DFT results

B2GP-PLYP-D3(BJ)//ωB97X-D3(BJ) gives the ionizing electron–Mo(C₄H₆)(CO)₄ collision in the gas phase that yields the Mo(C₄H₆)(CO)₃ cation, a neutral CO fragment and 2 free electrons (ligand: butadiene) (remark: not checked against measurements) an E_th (thermochemical, 0 K) of 9.04 eV.
r2SCAN-D4//ωB97X-D3(BJ) predicts that the gas-phase ion-pair formation e⁻ + TeMe(NCO) → Te(NCO)⁻ + CH3⁺ + e⁻ (remark: not checked against measurements) has an E_th (thermochemical, 0 K) of 9.87 eV.